{"compound": "orthorhombic Ag3AsS4", "space_group": "Pmn2_1", "system": "fluorine interstitial (F_i)", "method": "r²SCAN, against HSE06's band edges", "defect's acceptor level, above the valence-band top [eV]": 0.49, "defect's deepest level, from the nearer band edge [eV]": 0.49}
{"compound": "Li2Zn3Ga", "space_group": "R-3m", "method": "r²SCAN", "volume [Å³ per atom]": 15.7}
{"compound": "monoclinic Ag2CdGeS2Se2", "space_group": "C2", "method": "HSE", "computed band gap [eV]": 1.30}
{"compound": "monoclinic As4S3Y8", "space_group": "C2/m", "method": "r²SCAN", "density [g/cm³]": 5.05, "energy above competing phases [meV/atom]": 26, "cohesive energy [eV/atom]": 5.44, "states at Fermi level [per eV per atom]": 0.45}
{"compound": "tetragonal GeS4Si", "space_group": "I-4", "method": "r²SCAN", "density [g/cm³]": 2.72, "energy above competing phases [meV/atom]": 9, "cohesive energy [eV/atom]": 3.97}
{"compound": "hexagonal Mo3Se8W", "space_group": "P-6m2", "system": "phosphorus substitutional on selenium (P_Se)", "method": "the study of a defect (r²SCAN+rVV10, against HSE06's band edges)", "defect's formation energy in mid-gap, under the growth that favours it [eV]": 0.65}
{"compound": "triclinic Cs8Cu16PdSe32V7", "space_group": "P1", "method": "r²SCAN+rVV10", "remark": "the magnetic order is undecided", "largest atomic moment [μB]": 0.21, "magnetisation [T]": 0.01}
{"compound": "rhombohedral Hf4N5Ti(10-17) surface", "space_group": "R-3m", "method": "r²SCAN", "work function [eV]": 2.80}
{"compound": "rhombohedral Sb3Te4", "space_group": "R-3m", "method": "r²SCAN+rVV10", "computed band gap [eV]": 0.00}
{"compound": "In4GeSe4", "space_group": "Pa-3", "system": "interstitial Al", "method": "a hydrogen-like model (on r²SCAN's band mass)", "remark": "a hydrogen-like estimate", "defect's donor level, below the conduction-band bottom [eV]": 0.01}
{"compound": "tetragonal AlGaSb2(2 1 1) surface", "space_group": "P-4m2", "method": "r²SCAN+rVV10", "surface energy [J/m²]": 0.81}
{"compound": "tetragonal spinel CdMn2O4", "method": "r²SCAN", "largest atomic moment [μB]": 3.25, "magnetisation [T]": 0.00, "lead of parallel spins over the best other order [meV per magnetic atom]": -61}
{"compound": "orthorhombic BF7Sn2", "space_group": "Pnma", "method": "r²SCAN+rVV10", "shear modulus [GPa]": 6, "Young's modulus [GPa]": 16}
{"compound": "hexagonal Ga2LaPt3", "space_group": "P6/mmm", "method": "r²SCAN with the RPA's correction", "mean energy of a set of vacancies with the RPA's correction [eV]": 1.11}
{"compound": "tetragonal CuNaTe", "space_group": "P4/nmm", "method": "HSE", "computed least direct gap [eV]": 1.74}
{"compound": "Pb3SnTe4", "space_group": "R-3m", "system": "(12-38) surface", "method": "r²SCAN+rVV10", "surface energy [J/m²]": 0.39}
{"compound": "orthorhombic CuGdSi2", "space_group": "Cmcm", "method": "r²SCAN", "density [g/cm³]": 6.75, "energy above competing phases [meV/atom]": 21, "cohesive energy [eV/atom]": 4.93, "states at Fermi level [per eV per atom]": 0.22}
{"compound": "RuPt8Ga7Sn8", "space_group": "F-43m", "method": "r²SCAN", "bulk modulus [GPa]": 120}
{"compound": "tetragonal Ag2CdSiTe4", "space_group": "I-42m", "method": "HSE06+D3", "computed band gap [eV]": 1.25}
{"compound": "triclinic Ag8Al7InO16", "space_group": "P1", "method": "r²SCANh", "formation energy [eV per atom]": -1.98}
{"compound": "tetragonal AlCuSe4Zn2", "space_group": "I-42m", "method": "r²SCAN+rVV10", "shear modulus [GPa]": 30, "Young's modulus [GPa]": 80}
{"compound": "rhombohedral Rh4Sb3Te5", "space_group": "R3", "method": "r²SCAN", "shear modulus [GPa]": 65, "Young's modulus [GPa]": 164}
{"compound": "wurtzite-derived N2SiZn(0 1 0) surface", "method": "r²SCAN", "surface energy [J/m²]": 2.24}
{"compound": "tetragonal Mg2RuSc2(0 0 1) surface", "space_group": "I4/mmm", "method": "r²SCAN", "surface energy [J/m²]": 0.79}